Computed values

[rev-vdW-DF2//r2SCAN+rVV10] fluorinated β-Ga2O3(010), with 11.6 F per nm², ligand transfer F* + SiF3Cl → Cl* + SiF4, which hands Cl to a top Ga atom (originally bonded to 3 F and 2 O), 1.37 nm² cell (remark: not checked against measurements; includes a rearrangement after desorption; the ligand ends on another atom; the surface is metastable, as it has a lower form): desorption energy of the volatile product = -0.51 eV
[r2SCAN+rVV10] α-cristobalite SiO2(101) with a single-silanol density of 4.9 nm⁻², band of the antisymmetric C-H stretch of CH3 bonded to N (the higher in wavenumber of 2 such; 5 modes per cell) at the reacting site after the step O-SiMe3* + Sn(NMe2)4 → O-Sn(NMe2)3* + SiMe3(NMe2) (earlier: SiMe3(NMe2) binds at O-H and loses NMe2 as HNMe2), lateral cell size 1.6 nm² (remark: such values missed their lab check in r2SCAN+rVV10; the product may have lower forms): intensity-weighted centroid of the harmonic frequencies = 3105 cm-1, anharmonic frequency (Morse estimate) = 2973 cm-1, ω_harm (D in place of H) = 2300 cm-1
[r2SCAN] O vacancy with added N near the interface of monoclinic HfO2(001) on amorphous SiO2, at a depth of 2.5 Å in monoclinic HfO2 from interface 1 (remark: one site in one model; includes a wider rearrangement of the stack; the same calculation in HSE06 missed its lab check): E_t − E_V (+4/+3, m-HfO2) = 0.15 eV, E_t − E_V (+3/+2, m-HfO2) = 0.27 eV
[r2SCAN] a-GaZnO (Ga:Zn = 5:1), Ga atom (bonded to 4 O; 3.82 Å from the defect) at interstitial H (charge -1; as H on metal; nearest metals Ga at 1.6 Å, Ga at 2.7 Å, Ga at 3.2 Å, Ga at 3.2 Å and Zn at 3.4 Å) (remark: such values missed their lab check; a learned potential made the glass; usually not the lowest form at this charge; includes a lasting rearrangement of the glass): ⁷¹Ga quadrupole coupling C_Q (eQV_zz/h) = 25.1 MHz, EFG asymmetry parameter η = 0.39
[r2SCAN] a-GaZnO (Ga:Zn = 2:1), Ga atom (bonded to 4 O; 3.06 Å from the defect) at interstitial H (charge -1; as a hydroxyl; nearest metals Zn at 2.3 Å, Ga at 2.4 Å, Zn at 2.9 Å, Ga at 2.9 Å and Ga at 3.1 Å) (remark: not checked against measurements; a learned potential made the glass; metals trap two of the electrons; includes a lasting rearrangement of the glass; without the cell's charged background, about 0.2 eV higher per unit of positive charge; with the core hole its sign may differ): Ga 1s BE shift (initial state only) vs. mean Ga BE of the defect-free film = 0.32 eV, initial-state Ga 1s core-level shift (CLS) from the same atom's binding energy in the pristine structure = -0.01 eV
[PBEsol on HSE06 geometries] α-Al2O3 in R-3c, C on O's site next to Y on Al's site, charge +3, spin 1/2, about C1 symmetry, nucleus: Y with 9 O at 2.01 to 3.01 Å and 1 C at 2.31 Å, part of the defect, 2.31 Å from the atom with the most spin: local spin population from Voronoi analysis = 0.042 electrons
[r2SCAN] a-InZnO (In:Zn = 2:1), Zn atom (bonded to 4 O; 3.60 Å from the defect) at interstitial H (charge -1; as a hydroxyl; nearest metals Zn at 2.1 Å, Zn at 2.4 Å, In at 2.7 Å, In at 2.8 Å and In at 2.9 Å) (remark: such values missed their lab check; a learned potential made the glass; it may ionize in a larger cell; metals trap two of the electrons, and in HSE06 such forms are almost never as stable as charge +1): C_Q(⁶⁷Zn) = -22.4 MHz, EFG asymmetry parameter η = 0.74
[r2SCAN] CuZn in Pm-3m, cleavage on the (100) plane, cut between atomic planes 1.46 Å apart, with Zn outermost on one side and Cu on the other: decohesion energy without relaxation at a separation of 0.15 Å beyond the equilibrium interplanar spacing = 0.073 J/m², decohesion energy without relaxation at a separation of 0.3 Å beyond the equilibrium interplanar spacing = 0.254 J/m², decohesion energy without relaxation at a separation of 0.45 Å beyond the equilibrium interplanar spacing = 0.506 J/m², decohesion energy without relaxation at a separation of 0.6 Å beyond the equilibrium interplanar spacing = 0.779 J/m², decohesion energy without relaxation at a separation of 0.7 Å beyond the equilibrium interplanar spacing = 0.968 J/m², decohesion energy without relaxation at a separation of 0.8 Å beyond the equilibrium interplanar spacing = 1.157 J/m²
[r2SCAN+rVV10 on rescaled rev-vdW-DF2 geometries] single In-for-Ni substitution 1.4 Å under the terminating Al plane of NiAl(100), structural relaxation displaces indium from the site (remark: the same calculation in rev-vdW-DF2 missed its lab check on pure metals; metastable, as the impurity lies over 1 eV lower away from the site): energy of segregation from the corresponding site 4.3 Å deep to this site (negative if favorable) = -0.72 eV
[HSE06 ΔSCF on r2SCAN+rVV10 geometries] bare monoclinic HfO2(-111), C atom (bonded to 3 H and O) of intact adsorbed SiMe3(OMe), coverage 0.76 per nm² (remark: its lab check passed, but had no case like this): C 1s binding energy (referenced to the vacuum level of the adsorbate-free surface, calibrated to one measured line) = 292.05 eV
[RPBE//rev-vdW-DF2] CH3CH2OH on Ir(111) precovered with C5HF6O2 (hfac) at 1.9 per nm², 1.61 nm² cell, hfac: hexafluoroacetylacetonate (remark: the same calculation in rev-vdW-DF2 missed its lab check on clean surfaces): surface binding energy of the adsorbate, E_b (negative if bound) = 0.43 eV
[DD-PBE0 on HSE06 geometries] wurtzite aluminum nitride in P63mc, no. 186, Mo_Al center, charge -1, spin 2, about C1 symmetry, nucleus: Al with 4 N at 1.86 to 1.91 Å, 3.13 Å from the atom with the most spin (remark: the sign means little, as η is near 1): ²⁷Al quadrupolar coupling constant = -3.57 MHz
[HSE06 on r2SCAN+rVV10 geometries] 8-formula-unit perovskite CaTiO3 cell containing 2 Gd in place of Ca and 1 vacant Ca site, lowest-energy ordering sampled, stress-free Pm structure (remark: not checked against measurements; 4f levels left out): calculated band gap = 4.09 eV
[PW6B95-D3(BJ)//ωB97X-D3(BJ)] the gas-phase insertion B(CH3)3 + SiCl2 → CH3B(CH3)SiCl2CH3: enthalpy of reaction at 298 K = -129.9 kJ/mol
[r2SCAN] Sr-doped, O-deficient tetragonal Hf0.5Zr0.5O2 (P42/nmc) with Sr on 6.25% of cation sites and compensating vacancies on 3.12% of O sites, in-plane cell vectors of the polar phase's (001) plane scaled by +2% biaxial strain, own orientation of lowest energy, one special quasi-random Hf15Zr15Sr2O62 cell (remark: the same calculation in r2SCAN+rVV10 missed its lab check; the tetragonal cell is distorted, and is tetragonal only on average): mean static k value at fixed strain = 32.2, static ε^S_33 in the film frame, with the fourfold axis in the film plane = 38.4, smallest principal component of the clamped static dielectric tensor = 23.1, second-largest principal static permittivity at constant strain = 32.3, largest principal static dielectric constant at fixed strain = 41.1
[RPBE] Mg substituting for Co at the coincidence interface of Si-terminated CoSi2(111) with Ru(0001), one solute atom per 0.86 nm², matched at 7:13 surface cells, rotated by 5.2°, Ru strained by 2% and 2% (remark: not checked against measurements; an idealized interface, with no sites tried inside the Ru): segregation energy from its most stable form, off the lattice sites beside an empty Co site, in bulk CoSi2 (negative if bound) (most stable site) = -2.48 eV
[HSE06+D3(BJ)//r2SCAN+rVV10] cluster of 2 Nb atoms on adsorbate-free Si(100) in the p(2×2) buckled-dimer reconstruction, most stable structure located, not reacted with the substrate (remark: the same calculation in r2SCAN+rVV10 missed its lab check; may include a change of the surface itself; the intact adatom is only metastable; rests on an intact structure that is metastable against reacting with the surface): cluster binding energy per atom vs. separated adatoms on the surface (positive = bound) = 0.21 eV, reaction energy for cluster(N) → cluster(N−1) + isolated adatom, all adsorbed = 0.42 eV
[r2SCAN-D4//ωB97X-D3(BJ)] gas-phase silylation Ni(Me-amd)2 + SiH4 → Ni(Me-amd)(SiH3) + HMe-amd, HMe-amd: N,N'-dimethylacetamidine, Me-amd: N,N'-dimethylacetamidinate (remark: not checked against measurements; the saddle lies below the separated products; part of the path wasn't followed, so the barrier may be higher): enthalpy of activation at 298 K (singlet pathway, from separated reactants) = 32.0 kJ/mol
[r2SCAN] Ta at the Cu(001)/TiN(001) coincidence interface, solute at the most compressed of the Cu sites, 0.83 nm² of interface per solute, matching 13:9 surface unit cells, rotated 33.7°, TiN at 1.5% and 1.5% strain (remark: not checked against measurements; an idealized interface, with no sites tried inside the TiN): E_seg vs. substitutional solute in bulk Cu (E_seg < 0: segregation favored) = -0.35 eV
[r2SCAN with HSE06 band edges] fluorite calcium fluoride, Nb_Ca center (remark: such peaks were too low in GaN): peak photon energy emitted if electron capture by the +2 charge state is radiative = 2.54 eV
[HSE06] a Si dangling bond (backed by two Si and one O) near the interface of HfO2 on Si(001), 0.4 Å into the Si from interface 1, the upper (001) face of Si against HfO2, total charge 0, reaction: Si-H + H′2 → Si-H′ + HH′ (remark: one path at one site in one model; this method missed its lab check): E_a,fwd = 2.06 eV
[r2SCAN] tantalum nitride (TaN) in P-62m, no. 189, nickel diffusion by exchange with a vacancy, substitutional on the Ta site, paired with V_Ta (remark: this method missed its lab check; may not be converged with the cell's size): activation energy for diffusion with a frozen-in vacancy concentration = 3.64 eV
[HISS] O vacancy near the a-Al2O3/SnO(001) interface, 2.7 Å into the amorphous Al2O3 from interface 1, total charge +1, reaction: H in the O vacancy → the vacancy + H on a nearby anion (remark: one path at one site in one model; an end point may not be fully relaxed; not checked against measurements): E_a,fwd = 2.45 eV
[HSE06 on r2SCAN+rVV10 geometries] free-standing (101) slab of polar orthorhombic (Pca21) Hf0.5Zr0.5O2 with 8 cation layers, P along c, Hf and Zr ordered on alternate planes, adsorption of 1 × (Cl⁻ on the positive side, H⁺ on the negative side) per 37 Å² (remark: not checked against measurements; the bare film is only metastable): ΔE_rxn per pair of charges added to the faces (clean-slab reference, HCl consumed, exothermic if negative) = -3.277 eV
[DD-RSH-CAM] tetragonal BaTiO3 in P4mm, Ca on Ti's site (remark: the perfect host is probably unstable at 0 K; a charge may not be stable): ZPL position for electron capture by a center of charge -1 = 3.24 eV, structural relaxation energy after a defect of charge -1 captures an electron = 1.16 eV, ⟨ħω⟩ (e⁻ capture, initial q = -1) = 57 meV, lower bound on the Huang–Rhys factor S for electron capture in charge state -1 = 20.2, classical energy barrier to non-radiative electron capture by the defect in charge state -1 = 0.94 eV, peak photon energy emitted if electron capture by the -1 charge state is radiative = 2.08 eV
[r2SCAN] c-indium oxide, Zn_In-H_i associate, In site surrounded by 6 O atoms averaging 2.19 Å away, m_tot(q = +1) = 1 μB, m_tot(q = 0) = 0 μB, q = +1 not in its ground-state configuration (remark: such values missed their lab check): effective phonon frequency ħΩ for charge state +1 in the +1/0 configuration coordinate diagram = 31 meV, Franck–Condon relaxation energy in charge state 0 after a vertical transition from charge state +1 = 0.47 eV, Huang–Rhys factor S for relaxation in charge state 0 from the geometry of charge state +1 = 9.8, effective phonon frequency ħΩ for charge state 0 in the +1/0 configuration coordinate diagram = 38 meV, 0 K emission peak width (FWHM) for capture of a CBM electron by the +1 charge state = 0.39 eV
[HSE06] wurtzite GaN in P63mc, Cd on Ga's site next to F on N's site, charge 0, spin 1/2, about C1 symmetry, nucleus: N with 4 Ga at 1.93 to 1.95 Å, 1.94 Å from the atom with the most spin, the higher in isotropic coupling's size of 2 such (remark: this charge is never the stable one): net p-electron spin within the atom's projector augmented-wave sphere = 0.045 electrons
[r2SCAN] amorphous phase of In-Ga-Zn-O with 4:2:3 cation stoichiometry, O atom (bonded to 3 In and 1 Zn; 2.93 Å from the defect) at an O vacancy (charge +2; the missing O was bonded to 4 In; nearest metals In at 2.3 Å, In at 2.5 Å, In at 2.6 Å, Zn at 3.2 Å and In at 3.4 Å) (remark: not checked against measurements; a learned potential made the glass; without the cell's charged background, about 0.2 eV higher per unit of positive charge; with the core hole its sign may differ): O 1s BE shift (initial state only) vs. mean O BE of the defect-free film = -0.10 eV, initial-state O 1s core-level shift (CLS) from the same atom's binding energy in the pristine structure = 0.26 eV
[harmonic transition-state theory on RPBE//rev-vdW-DF2] reaction Ru(dmpd)2* → Ru(CH3C(CH)CHC(CH2)CH3)(dmpd)* + H* on Ru(0001) precovered with 5.0 O per nm², 1.59 nm² cell, dmpd: 2,4-dimethylpentadienyl (remark: may be too fast, as any rise to the separated fragments isn't counted; the reactant is unbound in this method, so this means little): decadic logarithm of the forward rate coefficient in s⁻¹ at 200 °C = 10.0, decadic logarithm of the forward rate coefficient in s⁻¹ at 300 °C = 10.6, decadic logarithm of the forward rate coefficient in s⁻¹ at 400 °C = 11.1
[PBEsol ΔSCF on HSE06 geometries] amorphous Al2O3 on amorphous SiO2, Al atom (bonded to 4 O at 1.75 to 1.91 Å; 3.1 Å from the defect's centre; 1.8 Å into the amorphous Al2O3 from the interface) at an O vacancy with added 2 H (charge +4; 2.0 Å into the amorphous Al2O3 from the interface) in a stack (remark: atoms' shifts narrowly missed their lab check; one small model of the interface; includes a wider rearrangement of the stack; an unsure alignment; atoms move off their sites; the passivant doesn't stay bonded at the defect; the frozen core made Al's shifts 12% off in test molecules): ΔBE(Al 2p) vs. the interior mean of defect-free amorphous Al2O3 = 2.75 eV, Al 2p initial-state shift with respect to the average binding energy in the interior of the amorphous Al2O3 without the defect = 2.68 eV, core-hole relaxation contribution to the Al 2p chemical shift vs. the defect-free a-Al2O3 interior average = 0.07 eV
[r2SCAN] missing O atom with H added, near the boundary of amorphous La2O3 on amorphous SiO2, 2.4 Å into the a-La2O3 from interface 1 (remark: one site in one model; shallow levels aren't counted; the passivant doesn't stay bonded at the defect; includes a wider rearrangement of the stack; its depth differs with its charge): stable charge state at the VBM of amorphous La2O3 = 3 e, stable charge q with the Fermi energy at the amorphous La2O3 conduction-band edge = -1 e
[optB88-vdW on rev-vdW-DF2 geometries] bare SnO2(110) in the rutile structure, ordered monolayer of the alcohol C8H18O (R-OH → RO* + H*, R = octyl, H* on a surface anion) (remark: this kind of calculation missed its lab check; sensitive to the slab's thickness; at one density or more, protons moved, so the layer isn't quite the equation's product): SAM packing density with the lowest energy per adsorbate (2.33 vs 3.11 vs 4.66) = 2.33 molecules/nm²